ωB97M-V//r2SCAN+rVV10 gives the ligand transfer F* + TiCl4 → Cl* + TiFCl3, which hands Cl to a top Al atom (originally bonded to 5 F; already with 1 Cl in place of as many F) on α-AlF₃(011̄2) at its fivefold-coordinated site (1.92 nm² slab cell) (remark: not checked against measurements) an adsorption energy of the reactant in the initial state, negative when bound of -1.59 eV.
RPBE//r2SCAN+rVV10 predicts that the reaction H2O → OH* + H* (dissociative adsorption) on Cu(111) clean surface (in-plane supercell area 0.88 nm²) (remark: not checked against measurements) has a ΔE_ads before reaction (negative if bound) of 0.07 eV, an E(product) − E(separated reactants) of 0.52 eV and an E_rxn at the most stable site found (product vs. separated reactants) of 0.43 eV.
r2SCAN+rVV10 predicts that the etch step Cl2(g) → Cl (on 1 O) + Cl (on 1 W) (Cl2 breaking its Cl-Cl bond) on bare monoclinic WO3(001) (1.08 nm² cell) (remark: not checked against measurements) has an adsorption energy of the reactant in the initial state, negative when bound of -0.52 eV and an energy of the product relative to the separated reactants of 0.34 eV.
HSE06-D3(BJ)//r2SCAN+rVV10 predicts that the reaction NH3 → NH2* + H* (dissociative adsorption) on bare InP film surface, (110) orientation (in-plane supercell area 1.47 nm²) (remark: not checked against measurements) has a ΔE_ads before reaction (negative if bound) of -1.26 eV, an E(product) − E(separated reactants) of 0.69 eV and an E_rxn at the most stable site found (product vs. separated reactants) of -0.15 eV.